Formula, Symmetry, Case, Theory, Remark, Density of electronic states g(E) within roughly 0.2 eV on either side of the Fermi level [states/eV per atom]
BaNiS₂, No. 129, uniaxial strain ∥ [001]: -1%, PBEsol, -, 0.502
TaOTe, Pmn21, at 7.5 GPa, WC, -, 0.569
BaSnO₂S, No. 123, external pressure of 3 GPa, PBEsol, doubtful, 0.085
TaCr₃Si₄, No. 146, -, r2SCAN, -, 0.808
Co2ZrSi6, Immm, -, PW91, -, 0.231
Ti2NbN3, I4/mmm, -1.2% biaxial strain in the (001) plane, optB88-vdW, -, 0.415
Al4NPSb2, R3m, on the lattice of Ga4NPSb2, PBE, -, 0.157
MoSiC₂, No. 186, "under biaxial strain of +2% in the (0001) plane, other dimensions fixed", LDA, doubtful, 0.349